First-principles data

Calculations on Y$_{2}$NiIr (P2$_{1}$/m, no. 11) with r2SCAN yield a maximum ρλ over the transport axes of 28.8 ×10⁻¹⁶ Ω m². With r2SCAN+rVV10, we obtain for Ba$_{2}$AgTe$_{4}$ (P-4m2, no. 115) a maximum ρλ over the transport axes of 318 ×10⁻¹⁶ Ω m². Calculations on Hf2Pd4In3 (P-3m1) with r2SCAN yield a maximum ρλ over the transport axes of 24.5 ×10⁻¹⁶ Ω m². Calculations on Hf$_{3}$Ni$_{2}$Ge$_{3}$ (Cmcm, no. 63) with r2SCAN yield a maximum ρλ over the transport axes of 23.5 ×10⁻¹⁶ Ω m². With r2SCAN, we obtain for Sc4GaS3 (I4/mmm) a maximum ρλ over the transport axes of 28.3 ×10⁻¹⁶ Ω m². With r2SCAN, we obtain for SrPt$_{3}$P (P4mm, no. 99) a maximum ρλ over the transport axes of 14.3 ×10⁻¹⁶ Ω m². With r2SCAN, we obtain for NbCr$_{2}$B$_{4}$ (Immm, no. 71) a maximum ρλ over the transport axes of 27.9 ×10⁻¹⁶ Ω m². Calculations on TiTaMn$_{2}$ (P4/mmm, no. 123) with r2SCAN yield a maximum ρλ over the transport axes of 10.2 ×10⁻¹⁶ Ω m² and a spin polarization of the current of -25 %. With r2SCAN, we obtain for Sc2GaAs (Cmcm) a maximum ρλ over the transport axes of 86.6 ×10⁻¹⁶ Ω m². With r2SCAN, we obtain for MnFe$_{3}$Co$_{8}$Ga$_{4}$ (R-3m, no. 166) a maximum ρλ over the transport axes of 20.2 ×10⁻¹⁶ Ω m² and a spin polarization of the current of 83 %. With r2SCAN, we obtain for Ba$_{2}$Mg$_{3}$Al (R-3m, no. 166) a maximum ρλ over the transport axes of 21.9 ×10⁻¹⁶ Ω m². With r2SCAN, we obtain for La2Ni3P (Fmmm) a maximum ρλ over the transport axes of 31.0 ×10⁻¹⁶ Ω m². With r2SCAN, we obtain for Ag2InGeS4 (I-4) a maximum ρλ over the transport axes of 74.5 ×10⁻¹⁶ Ω m². With r2SCAN, we obtain for Fr$_{2}$YbF$_{4}$ (I4/mmm, no. 139) a maximum ρλ over the transport axes of 150 ×10⁻¹⁶ Ω m². With r2SCAN, we obtain for Sr$_{2}$AgAl$_{3}$Ge$_{4}$ (P-4m2, no. 115) a maximum ρλ over the transport axes of 98.4 ×10⁻¹⁶ Ω m². Calculations on Co$_{2}$NiGa$_{2}$ (Cmcm, no. 63) with r2SCAN yield a maximum ρλ over the transport axes of 14.3 ×10⁻¹⁶ Ω m² and a spin polarization of the current of 65 %. With r2SCAN, we obtain for La$_{2}$MgIn$_{2}$ (C2/m, no. 12) a maximum ρλ over the transport axes of 49.5 ×10⁻¹⁶ Ω m² and a spin polarization of the current of 7 %. Calculations on La4IrPS2 (P2/m) with r2SCAN+rVV10 yield a maximum ρλ over the transport axes of 33.6 ×10⁻¹⁶ Ω m². With r2SCAN+rVV10, we obtain for NiCo$_{3}$Se$_{8}$ (C2/m, no. 12) a maximum ρλ over the transport axes of 27.3 ×10⁻¹⁶ Ω m². With r2SCAN, we obtain for CuNbTe$_{2}$ (P2$_{1}$/m, no. 11) a maximum ρλ over the transport axes of 73.9 ×10⁻¹⁶ Ω m². Calculations on Nb$_{5}$Ru$_{6}$Ga (C2/m, no. 12) with r2SCAN yield a maximum ρλ over the transport axes of 27.6 ×10⁻¹⁶ Ω m². With r2SCAN, we obtain for Nb8Ru (I4/mmm) a maximum ρλ over the transport axes of 9.36 ×10⁻¹⁶ Ω m². With r2SCAN, we obtain for Y$_{3}$N$_{2}$S (P-3m1, no. 164) a maximum ρλ over the transport axes of 79.9 ×10⁻¹⁶ Ω m². Calculations on LaMgPtAu (R3m) with r2SCAN yield a maximum ρλ over the transport axes of 27.4 ×10⁻¹⁶ Ω m².